Computed values

According to r2SCAN+rVV10, the polar o-phase of HfO2 (Pca2₁) ((111) film, in-plane biaxial strain +3%, best (lowest) unconstrained path found for reversing P in 32 f.u.) (remark: not checked against measurements) has a switching barrier of 28.2 meV per formula unit. At the PBEsol level, Cu at the (10-13)[1-210] symmetric tilt grain boundary of hcp Ru (Γ = 1/0.67 atoms/nm²) (remark: only its sign in r2SCAN was checked against measurements) shows a Rice-Wang change in the work of separation per solute atom (negative if embrittling) (solute at its most stable site on either fracture surface) of -0.79 eV. At the PBE0-D3(BJ)//ωB97X-D3(BJ) level, the gas-phase dissociation SiH2(CO) → SiH2 + CO (remark: not checked against measurements) shows a bond dissociation energy at 0 K of 1.35 eV. At the HISS level, Ga on Hf's site in HfZrO4 (Pc) (net spin 1 μB at charge -2 and 0 μB at charge -3) (remark: one charge is never the lowest (negative U); the same atoms are lower as another defect; this method missed its lab check) shows a transition level above valence band (-2/-3) of 5.97 eV and a transition level below conduction band (-2/-3) of 0.52 eV. According to PBE0-D3(BJ), the gas-phase reaction AlH(CH3)Cl → AlCl + CH4 has a magnitude of the transition state's imaginary frequency of 1459 cm-1, a Al-C distance in the transition state (breaking bond) of 2.177 Å, a Al-H distance in the transition state (breaking bond) of 1.57 Å and a C-H distance in the transition state (forming bond) of 1.728 Å. According to r2SCAN, substitutional C (Si site) at the (011) twin boundary of NiSi in the MnP structure (GB solute coverage = 1.51 atoms nm⁻²) has a shortest C-Ni distance of 1.94 Å, a Bader charge of the C solute of -0.74 e and an expansion normal to the boundary, relative to the clean one of -0.09 Å. At the PBE0-D3(BJ) level, the gas-phase reaction SiH3(iPr) → SiH4 + propene (remark: not checked against measurements) shows a reaction enthalpy at 298 K of 120.4 kJ/mol and a reaction entropy at 298 K and 1 bar of 143 J/(mol K). At the r2SCAN+rVV10 level, the reaction HfCl4 → HfCl3* + Cl* on a-InGaZnO4 with a surface OH coverage of 6.9 per nm² (in-plane cell area 1.16 nm²) (remark: this method missed its lab check on barriers; a lower path may exist; an unconfirmed saddle; one patch of a glass that a learned potential made; other bonds change too; the slab has a lower form) shows a transition-state energy (relative to the separated reactants) of -1.85 eV. According to transition-state theory with Eckart tunneling on r2SCAN-D4//ωB97X-D3(BJ) (ωB97X-V for some structures), the gas-phase reaction MoOF4 + HOSiH2OSiH2OH → Mo(OSiH2OSiH2OH)(OH)F4 (second reactant: a molecular model of a pair of neighbouring silanols; surface modeled: silica) (remark: not checked against measurements; a proton relay through the neighboring OH wasn't searched, and can be far lower) has a log10 of the rate constant in cm³ molecule⁻¹ s⁻¹ (100 °C, high-pressure limit) of -23.1, a log10 of the rate constant in cm³ molecule⁻¹ s⁻¹ (200 °C, high-pressure limit) of -21.6, a log10 of the rate constant in cm³ molecule⁻¹ s⁻¹ (300 °C, high-pressure limit) of -20.6 and a log10 of the rate constant in cm³ molecule⁻¹ s⁻¹ (400 °C, high-pressure limit) of -19.8. At the r2SCAN molecular dynamics level, the recoil ejection of OH from the surface of amorphous Si2N2O with 1.7 NH2, 3.4 OH and 3.4 NH per nm² (individual trajectory after a 7.624 eV surface-normal kick toward the vacuum on OH as a whole, linked to the slab by 1 O–Si bond, its O located 1.02 Å below the uppermost atom, 1.18 nm² cell at 0 K) (remark: a learned potential made the glass) shows a gain in potential energy (at 5.84 fs) of 1.42 eV, a gain in potential energy (at 12.97 fs) of 3.29 eV, a gain in potential energy (at 20.83 fs) of 4.60 eV, a gain in potential energy (at 31.49 fs) of 5.46 eV, a gain in potential energy (at 44.96 fs) of 5.98 eV and a gain in potential energy (at 62.96 fs) of 6.35 eV. According to r2SCAN-D4/SMD//B3LYP-D4, the aqueous cleavage of the Si-O bond of Si(OH)2-O in the ring Si(OH)2O(SiH2O)2 (a cluster model of strained SiO2) by water (3 further explicit waters, in pure water, associative path) (remark: this method missed its lab check) has a Gibbs energy barrier at 25 °C (largest rise from the reactants or any minimum reached first) of 68.4 kJ/mol and a log10 of the Eyring rate per bond in s⁻¹ (25 °C, in pure water) of 0.8. According to ωB97M-V/SMD//B3LYP-D4 with no outer waters, the aqueous [Pb(C6H4N3)(H2O)5]⁺ ion (roughly pentagonal pyramidal, singlet, ligand bound by 1 ring N; ligand, in any protonation state: benzotriazole) has a HOMO energy of -8.658 eV, a LUMO energy (may be a diffuse state) of 0.605 eV, a continuum solvation energy of -310.3 kJ/mol and a dipole moment (about the center of mass) of 5.84 D.